Sc<sub>4</sub>VP<sub>5</sub> (space group Immm)
functional: PBEsol+DMFT
largest long-lived d-shell local moment in the paramagnetic state: 1.697 μ_B
instantaneous d-shell moment (maximum over sites): 2.348 μ_B
m*/m<sub>band</sub>: 2.637

CrV<sub>2</sub>WN<sub>4</sub> (space group P-6m2), uniaxial strain ε = +1.5% along [0001]
functional: PBEsol+DMFT
largest long-lived d-shell local moment in the paramagnetic state: 0.614 μ_B
instantaneous d-shell moment (maximum over sites): 2.017 μ_B
m*/m<sub>band</sub>: 1.370

CuB2GeO6 (space group R-3), on the lattice of CdB2GeO6
functional: PBEsol+DMFT
largest long-lived d-shell local moment in the paramagnetic state: 0.951 μ_B
instantaneous d-shell moment (maximum over sites): 0.977 μ_B

MnAl<sub>12</sub> (space group Im-3), -1.5% isotropic strain within the (001) plane
functional: PBEsol+DMFT
largest long-lived d-shell local moment in the paramagnetic state: 0.196 μ_B
instantaneous d-shell moment (maximum over sites): 1.922 μ_B
m*/m<sub>band</sub>: 1.078

ScWFe (space group Imma)
functional: PBEsol+DMFT
largest long-lived d-shell local moment in the paramagnetic state: 0.459 μ_B
instantaneous d-shell moment (maximum over sites): 1.842 μ_B
m*/m<sub>band</sub>: 1.433

Cs<sub>2</sub>KVBr<sub>6</sub> (space group Fm-3m), using the Cs<sub>2</sub>KVCl<sub>6</sub> cell parameters
functional: PBEsol+DMFT
largest long-lived d-shell local moment in the paramagnetic state: 2.042 μ_B
instantaneous d-shell moment (maximum over sites): 2.292 μ_B

BaSrTiRuO<sub>6</sub> (space group F-43m), uniaxial strain ε = +4.5% along [111]
functional: PBEsol+DMFT
largest long-lived d-shell local moment in the paramagnetic state: 1.588 μ_B
instantaneous d-shell moment (maximum over sites): 2.011 μ_B

TiSeS<sub>4</sub> (space group P2/m)
functional: PBEsol+DMFT
largest long-lived d-shell local moment in the paramagnetic state: 0.035 μ_B
instantaneous d-shell moment (maximum over sites): 1.450 μ_B

Ta<sub>7</sub>Ni (space group Pm-3)
functional: PBEsol+DMFT
largest long-lived d-shell local moment in the paramagnetic state: 0.103 μ_B
instantaneous d-shell moment (maximum over sites): 1.116 μ_B
m*/m<sub>band</sub>: 1.047

ordered W0.5Mo0.5AsBr (space group P3m1), (0001) biaxial strain, ε = -1%
functional: PBEsol+DMFT
largest long-lived d-shell local moment in the paramagnetic state: 0.000 μ_B
instantaneous d-shell moment (maximum over sites): 1.714 μ_B

CoPt (space group P4/mmm), using the RuPt cell parameters
functional: PBEsol+DMFT
largest long-lived d-shell local moment in the paramagnetic state: 1.689 μ_B
instantaneous d-shell moment (maximum over sites): 1.956 μ_B
m*/m<sub>band</sub>: 5.100

MnS<sub>6</sub>F<sub>2</sub> (space group C2/m), -1.2% isotropic strain within the (010) plane
functional: PBEsol+DMFT
largest long-lived d-shell local moment in the paramagnetic state: 4.884 μ_B
instantaneous d-shell moment (maximum over sites): 4.895 μ_B